DFT (r2SCAN) gives orthorhombic Li₃RaBa₂Y₂BiO₉ (space group C222₁) a shear modulus of 42 GPa and a modulus of elasticity of 109 GPa.
DFT (r2SCAN) predicts that orthorhombic WRe₂Rh₃ (space group Pmma) has a shear modulus of 192 GPa and a modulus of elasticity of 486 GPa.
DFT (r2SCAN) gives hexagonal LaNi₄B (space group P6/mmm) a shear modulus of 71 GPa and a modulus of elasticity of 185 GPa.
r2SCAN+rVV10 predicts that rhombohedral ordered BaTe₀.₅S₀.₅ (space group R3̄m) has a shear modulus of 22 GPa and a modulus of elasticity of 55 GPa.
r2SCAN+rVV10 gives monoclinic Li₃Sb(OH)₆Cl₂ (space group C2) a shear modulus of 10 GPa and a modulus of elasticity of 27 GPa.
DFT (r2SCAN) gives monoclinic Zr₈N₇ (space group C2/m) a shear modulus of 134 GPa and a modulus of elasticity of 338 GPa.
DFT (r2SCAN) predicts that cubic La₄Pt₆O₁₉ (space group I23) has a shear modulus of 65 GPa and a modulus of elasticity of 169 GPa.
DFT (r2SCAN) gives rhombohedral ordered Sn₁.₅Ge₀.₅O₃ (space group R3) a shear modulus of 22 GPa and a modulus of elasticity of 55 GPa.
DFT (r2SCAN) predicts that TaNiRh (space group I4mm) has a shear modulus of 61 GPa and a modulus of elasticity of 170 GPa.
r2SCAN+U gives monoclinic Cu₂Ta₄O₁₁ (space group C2/c) a shear modulus of 49 GPa and a modulus of elasticity of 135 GPa.
DFT (r2SCAN) gives cubic Th₇ZrN₈H₈ (space group F4̄3m) a shear modulus of 77 GPa and a modulus of elasticity of 197 GPa.
r2SCAN+rVV10 predicts that orthorhombic K₂SrO₂ (space group Pbcn) has a shear modulus of 15 GPa and a modulus of elasticity of 39 GPa.